formula, symmetry, case, theory, remark, result
O2/a-HfO2 (6.7 F nm⁻²), -, "not dissociated, surface concentration 0.84E14 cm-2", RPBE-D3//r2SCAN+rVV10, "not checked against measurements; one small patch, and a learned potential made the glass; the surface is metastable, as it has a lower form", adsorption energy E_ads (negative = exothermic) -0.15 eV
LiIrSn4, I4/mcm, r²SCAN geometry, r²SCAN, -, Sharvin conductance per unit area through the (001) plane 0.269 ×10¹⁵ S/m²; Sharvin conductance per unit area through the (100) plane 0.118 ×10¹⁵ S/m²; Sharvin conductance per unit area through the (110) plane 0.124 ×10¹⁵ S/m²; Sharvin conductance per unit area through the (101) plane 0.184 ×10¹⁵ S/m²; Sharvin conductance per unit area through the (111) plane 0.166 ×10¹⁵ S/m²
InGaZnO4 (amorphous), -, "O atom (bonded to 1 In, 1 Ga and 1 Zn; 3.92 Å from the defect) at interstitial H (charge -1; as H on metal; nearest metals Ga at 1.6 Å, Zn at 2.9 Å, Ga at 3.2 Å, In at 3.2 Å and Ga at 3.3 Å)", r²SCAN, such values missed their lab check; a learned potential made the glass; usually not the lowest form at this charge, C_Q (e²qQ/h) of ¹⁷O 5.10 MHz; electric field gradient asymmetry parameter 0.38
"methylated amorphous SiO2 as a model for SiOCH, with 2.8 Si–CH3 nm⁻² and 1.4 OH nm⁻²", -, "reaction OH* + phenol → OPh* + H2O, simulation cell cross-section 1.45 nm²", optB88-vdW//r2SCAN+rVV10, not checked against measurements; one patch of a glass that a learned potential made; the slab may have a lower form, "final-state energy with products adsorbed, relative to reactants at infinite separation -0.74 eV; reaction energy from the separated reactants to the separated products -0.42 eV; desorption energy E_des of the gas-phase product 0.32 eV"
InP, F-43m, "(110)[001] shear loading, all other σ_ij = 0", r²SCAN, -, true (Cauchy) shear stress when sheared by 21% 9.52 GPa; true (Cauchy) shear stress when sheared by 24.5% 10.9 GPa; true (Cauchy) shear stress when sheared by 26.2% 11.4 GPa; true (Cauchy) shear stress when sheared by 27.1% 11.6 GPa; true (Cauchy) shear stress when sheared by 28% 11.4 GPa
H/Si(100)-(2×1) at one H per dimer atom, -, "reaction Si-H* + MoCl5 → Si-MoCl4* + HCl at a full inhibitor layer of butylphosphonic acid (bound by BuPO3H2 + H* → PC4H10O3* + H2; 5.1 per nm²), less one molecule per cell,, simulation cell cross-section 1.18 nm²", optB88-vdW//r2SCAN+rVV10, not checked against measurements, "final-state energy with products adsorbed, relative to reactants at infinite separation 2.30 eV"
the gas-phase oxidative addition NiCl2 + NH3 → NiH(NH2)Cl2, -, -, r2SCAN-D4 on a saddle from the learned potential OrbMol-v2, not checked against measurements; DFT didn't confirm this saddle, transition-state electronic energy relative to the separated reactants (triplet path) 169.7 kJ/mol
Ru, P63/mmc, "cleavage through a sheet of P on Ru sites in the (0001) plane, 3.95 P per nm² or 1 per 4 primitive cells of the plane, neutral cell, cut between atomic planes 2.13 Å apart", PBEsol on rescaled r2SCAN geometries, not checked against measurements, "change in work of separation per P solute atom vs. the undoped crystal, without surface relaxation -1.77 eV; maximum traction under rigid separation (estimated at the r2SCAN peak-traction opening) 35.6 GPa; relative shift of the maximum traction from the pure-crystal value, estimated at the opening of maximum traction in r2SCAN -15.3 %"
dissociation of adsorbed CCHCHCHCHC into adsorbed CCHCHCCHC and H on Rh(111), -, -, harmonic transition-state theory on optB88-vdW//rev-vdW-DF2, the same calculation in rev-vdW-DF2 missed its lab check on barriers, log10 of the forward rate constant in s⁻¹ at 200 °C 5.6; log10 of the forward rate constant in s⁻¹ at 300 °C 7.1; log10 of the forward rate constant in s⁻¹ at 400 °C 8.1; log10 of the reverse reaction rate per site in s⁻¹ at unit coverages and 300 °C 8.0
cubic BAs, F-43m, "interstitial F atom (F_i), charge state +1, free-carrier scattering neglected", r2SCAN + T-matrix and Boltzmann transport, "this method missed its lab check on dopants that give free carriers; rough, as an atom is too loosely held to be harmonic; its structure depends on the supercell's size", defect concentration at which κ_latt(300 K) is 10% below its defect-free value 6.6e+17 cm^-3; defect concentration at which κ_latt(300 K) is 50% below its defect-free value 7.3e+18 cm^-3
β-Ga2O3, C2/m, "Si-for-Ga substitution (SiGa), Ga tetrahedral site, q = +1, defect density 1e20 cm⁻³, without phonon–carrier scattering", PBEsol (partly with r2SCAN force constants) + T-matrix and Boltzmann transport, the same calculation in r2SCAN missed its lab check on dopants that give free carriers; the defect's scattering is probably a little low; the longest shear waves are probably too slow, mean phonon-defect scattering rate at 1 THz (force-constant perturbation only) 0.13 ns⁻¹
clean ruthenium (0001) versus OH-terminated amorphous SiO2 (4.1 OH/nm²), -, "initial uptake of bis(diethylamino)silane after the inhibitor aniline (100 Pa; a layer with a one-molecule gap in each cell wherever it stays), P_prec = 10 Pa", transition-state theory on r2SCAN+rVV10 (no better than guessing on published processes), "this method missed its lab check on sticking probabilities; first steps on ideal surfaces, not a film's selectivity; one patch of a glass that a learned potential made; the reference surface relaxed to a lower form; the slab has a lower form; this approach missed its lab check on selectivity; uptake on Ru(0001) is rough", log10 of the ratio of the uptake rate on Ru(0001) to that on SiO2 at 150 °C 0.3; log10 of the ratio of the uptake rate on Ru(0001) to that on SiO2 at 250 °C 1.5; log10 of the ratio of the uptake rate on Ru(0001) to that on SiO2 at 350 °C 2.6
"surface pair a-Si3N4 (NH2 at 4.3 nm⁻², NH at 4.3 nm⁻²) versus a-SiO2 (OH at 4.1 nm⁻²)", -, "initial uptake of HfCl4 after the inhibitor bis(dimethylamino)dimethylsilane (100 Pa; a full layer wherever it stays), P_prec = 10 Pa", transition-state theory on r2SCAN+rVV10 (no better than guessing on published processes), "this method missed its lab check on sticking probabilities; first steps on ideal surfaces, not a film's selectivity; one patch of a glass that a learned potential made; the slab has a lower form; this approach missed its lab check on selectivity; uptake on Si3N4 may be too high; uptake on SiO2 is rough", "lg of the rate of uptake on Si3N4 divided by the rate of uptake on SiO2, T = 150 °C 0.0; lg of the rate of uptake on Si3N4 divided by the rate of uptake on SiO2, T = 250 °C 0.2; lg of the rate of uptake on Si3N4 divided by the rate of uptake on SiO2, T = 350 °C 0.7"
cubic diamond (C), -, "F at a substitutional site (FC), charge -1, spin 1, about C3v symmetry, nucleus: C with 4 C at 1.54 to 1.55 Å, 2.51 Å from the atom with the most spin, mean of 3 alike", PBEsol on HSE06 geometries, -, isotropic HFCC for ¹³C 7.34 MHz; ¹³C anisotropic hyperfine parameter b (A∥ = a + 2b) -0.66 MHz; atomic spin population (Voronoi partitioning) 0.013 electrons
Ni2Ta9S6, P-62m, r2SCAN structure, PBEsol + Boltzmann transport with a constant mean free path, not checked against measurements, "orbital contribution to the transverse MR ratio (3-axis avg., B·λ = 100 T·nm) 3.8 %; orbital contribution to the transverse MR ratio (3-axis avg., B·λ = 1000 T·nm) 85 %; three-axis-averaged longitudinal orbital magnetoresistance at Bλ = 100 T·nm 1.4 %; three-axis-averaged longitudinal orbital magnetoresistance at Bλ = 1000 T·nm 18 %"
dissociation of adsorbed CH3C(C)CH3 into adsorbed CH3C(C)CH2 and H on Ir(111), -, -, rev-vdW-DF2, not checked against measurements, ΔE of reaction with adsorbates at infinite separation -0.01 eV
gaseous TaCl(OEt)⁺, -, "triplet, cation of: chloro(ethoxo)tantalum", ωB97X-D3(BJ), a ground state's spin is unsure, Hirshfeld charge q(Ta) 0.92 e; Hirshfeld charge q(Cl) -0.03 e; Hirshfeld charge of the OEt ligand 0.11 e; Hirshfeld spin on Ta 1.93; Hirshfeld spin on Cl 0.05; OEt Hirshfeld spin population 0.02
the second intermediate in the aqueous cleavage of the Si-Si bond of Si(GeH3)(SiH3)(OH)-SiH3 (a cluster model of SiGe) by OH⁻, -, "3 further explicit waters, etchant at 1 mol/L, associative path; at this point: with the bond broken and a new group on the center", ωB97M-V/SMD//B3LYP-D4, -, IAO partial charge of the central Si 1.09 e; IAO partial charge of the leaving silicon atom -0.25 e
the gas-phase dissociative ionization e⁻ + MoF(NH2) → MoF + NH2⁺ + 2 e⁻, -, -, ωB97M-V//ωB97X-D3(BJ), not checked against measurements, thermodynamic threshold energy at 0 K 14.59 eV
hexagonal GaN, -, "interstitial Mo atom (Mo_i), spin state with total moment 0 μB for defect charge +4 and 1 μB for defect charge +3, metastable form of the defect at charge +3", DD-r2SCAN, "a lower electronic state was found; such barriers missed their lab check, and real ones can be far lower", "Marcus-theory energy barrier to electron capture, initial charge +4 0.46 eV; classical thermal barrier for hole capture from the 1D configuration-coordinate model, starting charge state +3 0.00 eV; Marcus barrier height for hole trapping at the defect with charge +3 0.00 eV"
alpha-Al2O3, R-3c, "Al self-interstitial (Al_i), charge -2, spin 1/2, about C3 symmetry, nucleus: Al with 3 O at 1.80 Å and 1 Al at 2.25 Å, part of the defect, 2.42 Å from the atom with the most spin", HSE06, the state is in doubt; the isotropic part lacks core polarization, smallest-magnitude principal value of the ²⁷Al hyperfine tensor 375 MHz; intermediate-magnitude principal component of A(²⁷Al) 375 MHz; principal ²⁷Al hyperfine coupling of largest magnitude 506 MHz
4H-SiC, -, "Cu-for-Si substitution (CuSi), 4H polytype, charge 0, spin 3/2, on the hexagonal site of Si, about C3v symmetry, nucleus: C with 4 Si at 1.88 to 1.90 Å, 4.77 Å from the atom with the most spin, mean of 3 alike", DD-PBE0 on HSE06 geometries, -, isotropic HFCC for ¹³C 3.17 MHz; ¹³C anisotropic hyperfine parameter b (A∥ = a + 2b) 1.12 MHz; atomic spin population (Voronoi partitioning) 0.029 electrons
rutile-structured TiO2 with 2 neodymium substituted for titanium and 1 missing oxygen atom per 16 formula units, -, "lowest in energy of the arrangements tried, cell shape and volume relaxed, space group P1", r2SCAN+rVV10, not checked against measurements; the rutile cell is partly reconstructed; the rutile cell can't hold a distortion that may lower it; 4f levels left out, fraction of O character at the top of the valence band 0.98; Ti character of the CBM 0.94; O character of the CBM 0.06
ZrO2, P4_2/nmc, "S-for-O substitution (SO), optimal growth conditions for doping, S at -1.92 eV and O at -4.68 eV on a chemical-potential scale where the pure elements are 0", r2SCAN with HSE06 band edges, not checked against measurements, "E_f(q = +4, E_F = E_VBM) -6.69 eV; E_f(q = +2, E_F = E_VBM) -2.32 eV; E_f(q = +1, E_F = E_VBM) 1.19 eV; E_f(q = 0, E_F = E_VBM) 2.77 eV; defect formation enthalpy with the Fermi energy at midgap 2.77 eV"